ωB97M-V//r2SCAN+rVV10 gives the etch step (*O)2Si(OH)2 + HF(g) + NH3(g) → (*O)2SiF(OH) + H2O(g) + NH3(g) (HF replacing OH, with NH3 as the proton's relay) on OH-terminated a-SiO2, 4.1 OH/nm² (site with one Si atom initially bonded to four O atoms (1.60, 1.63, 1.64, 1.64 Å), 1.45 nm² surface cell) (remark: not checked against measurements; a proton is already shared or passed in the adsorbed state; one patch of a glass that a learned potential made; one site of one small amorphous model; the surface is metastable, as it has a lower form) a total binding energy of the two co-adsorbed molecules before reaction (negative if bound) of -1.62 eV.